DFT results

formula & system & theory & remark & result \\
\hline
dimerized Si(100) (2×1) precovered with one H per dimer atom and loaded with an additional 2.5 HCl per nm² & recoil ejection of Cl from the surface, kick along the outward normal to the Cl atom, which has 1 Cl-Si bond to the surface and is outermost, 1.18 nm² cell at 0 K, one trajectory after a recoil of 4.792 eV & r2SCAN molecular dynamics & - & ΔPE at 10.2 fs 0.51 eV; ΔPE at 22.09 fs 1.38 eV; ΔPE at 35.26 fs 2.09 eV; ΔPE at 57.26 fs 2.79 eV; ΔPE at 118.86 fs 3.38 eV; ΔPE at 190.52 fs 3.36 eV \\
uncovered Pt(111) substrate & one impact of a neutral 4 eV Xe atom, incident at 45° from the normal, on a line that passes 1.61 Å from Pt at the top and 1.20 Å from Pt at the top, slab at 0 K, depths below the host's highest atom, negative above it & r2SCAN molecular dynamics & one trajectory, not a mean & ΔPE at 136.8 fs 1.22 eV; ΔPE at 172.8 fs 1.06 eV; ΔPE at 244.8 fs 0.92 eV; ΔPE at 316.8 fs 0.68 eV; ΔPE at 388.8 fs 0.35 eV; ΔPE at 460.8 fs 0.61 eV \\